Simulation summary

r2SCAN predicts that SrPtSi in P213, no. 198 has a phonon energy below which half of the resistivity at 77 K lies of 9.5 meV.
r2SCAN predicts that Zr5Sb3As in P63/mcm has a phonon energy below which half of the resistivity at 77 K lies of 13 meV.